With MACE-MPA-0 (machine-learned potential), we obtain for Sn substituting for Si in CaCo2SiGe (space group I4mm) (1 in 5) a ΔE_sub of 1.26 eV.
Calculations on a (100)-oriented ordered Hg0.5Zn0.5Te surface (space group #31) (4.4 Å slab) with HISS+SOC yield a theoretical smallest valence-to-conduction band gap at the same k-point of 2.601 eV.
Calculations on arsenic on the tellurium site (As_Te) (site 1 of 2) in Zr3SSe3Te2 (space group #156) (substitution level 1/8) with HSE06+D3(BJ) yield a ΔE_sub of 1.25 eV.
With N12, we obtain for the (11-20) surface of RbCdInCl6 (space group P312) (6.7 Å film) an ionization potential (IP) of 7.33 eV.
In experiments on CuInTe2 (I-42d), the band gap is 0.95 eV (chalcopyrite, 298 K). With HSEsol, we obtain for CuInTe2 (space group I-42d) a theoretical widest band gap in the vicinity of the Fermi level of 1.067 eV and a theoretical energy separation between the highest filled and lowest empty states of 1.067 eV.
With DFT (LDA), we obtain for a sheet of Hf2ZrTiSe8 (space group C2/m) (2 layers) an E_vac − E_CBM of 5.58 eV.
Calculations on a (100)-oriented MoIr2 surface (space group #62) (4.8 Å slab) with MACE-MPA-0 (machine-learned potential) yield a surface formation energy of 2.70 J/m^2.
Calculations on a neutral scandium-on-zirconium antisite (Sc_Zr) in Sc2Zr2Ag (space group #139) (calculated in a cell of 25 atoms) with r²SCAN+D3(BJ)-ATM yield an electronic density of states near the Fermi level (within about 0.4 eV) of 1.173 states/eV per atom.
With DFT (r2SCAN), we obtain for Y4AsP2Se (space group #10) an a-axis length of 7.014 Å, a b lattice parameter of 4.049 Å and a c-axis lattice parameter of 7.036 Å.
Calculations on Mg4Zr5 (space group #139) with DFT (r2SCAN) yield an electronic density of states near the Fermi level (within about 0.4 eV) of 0.975 states/eV per atom.
Calculations on a neutral aluminum-on-antimony antisite (Al_Sb) (site 1 of 4) in Ga4AlAsSb4 (space group #44) (calculated in a cell of 30 atoms) with DFT (LDA) (remark: doubtful) yield a total spin moment per cell of 0.000 μB.
Calculations on the neutral titanium vacancy (V_Ti) in a sheet of Hf2TiSe6 (calculated in a cell of 36 atoms) with DFT (r2SCAN) yield an out-of-plane distance between the outermost atoms of 3.155 Å, an average displacement of first-nearest-neighbor atoms away from the defect site of 0.142 Å and a displacement d_max of the most displaced host atom of 0.154 Å.